{"compound": "α-Al2O3(0001) following HF adsorption on the bare surface to θ = 5.1 nm⁻²", "system": "removal of one surface atom as AlF3(g), 1.37 nm² cell", "method": "rev-vdW-DF2//r²SCAN+rVV10", "remark": "not checked against measurements; a rebuilt layer, which a real surface needn't reach; an upper bound", "minimum removal energy over the sites sampled, any ligands coming from the surface [eV]": 5.15}